DFT results

According to r2SCAN meta-GGA, rhombohedral La2O6TiV (space group R-3) has a net spin moment of 0.00 μB per atom. At the r2SCAN meta-GGA level, tetragonal CaCoSi (space group P4/nmm) (no spin) shows a ΔHf of -0.48 eV/atom. According to HSE06 hybrid DFT, cubic BiO6Ra2Y (space group Fm-3m) has a calculated lowest direct bandgap of 3.65 eV. According to r2SCAN+U, cubic B2Mn3O12Si3 (space group Ia-3d) has a net spin moment of 0.00 μB per atom. At the r2SCAN+U level, tetragonal CrNa2O4Tl (space group I-42m) shows a ρ of 5.00 g/cm³ and a ΔE vs. competing phases of 40 meV atom⁻¹. At the G0W0 with spin-orbit coupling level, cubic CsF3Tl (space group Fm-3m) shows a calculated bandgap of 4.74 eV. According to r2SCAN meta-GGA, monoclinic Hg3Se4Tl2 (space group C2/c) has an energy change ΔE on giving off solid Se of 0.59 eV/atom and a first-stage gravimetric selenium release capacity of 17.9 %. At the r2SCAN+U level, double perovskite CoMn2O6Re shows a ΔHf of -1.77 eV/atom.